DFT results

According to r2SCAN+rVV10, a free-standing (011) film of 8 cation layers cut from monoclinic (P21/c) HfO2 (with 3 HCl taken up on each face per 37 Å² cell) (remark: not checked against measurements) has a mean bond length of Cl bound to 1 cation (at the surface) of 2.40 Å, a mean Bader charge of Cl bound to 1 cation (at the surface) of -0.64 e, a mean Bader charge of ClH bound to no cations (at the surface) of -0.02 e, a mean bond length of O bound to 3 cations (at the surface) of 2.08 Å, a mean Bader charge of O bound to 3 cations (at the surface) of -1.30 e and a mean bond length of OH bound to 2 cations (at the surface) of 2.09 Å.